First-principles data

rearranged form of bare monoclinic HfO2(001), then modified (added HCl: 5.7 per nm²), recoil ejection of HfCl2 from the surface, kick along the outward normal to the entire HfCl<sub>2</sub> group with the ligands it shares with neighbours, 5 Hf–O and 1 Cl–Hf surface bonds, Hf 2.20 Å beneath the top atom, cell area 1.06 nm², 0 K; r²SCAN; mean length of its Hf-O bonds to the surface (before the kick): 2.11 Å; length of its Cl-Hf bond to the surface (before the kick): 2.70 Å; mean Hf-Cl bond length within the group (before the kick): 2.59 Å; total Bader charge of the group (before the kick): 1.20 e; Bader charge of the kicked Hf (before the kick): 2.60 e; mean Bader charge of the Hf bonded to it (before the kick): 2.59 e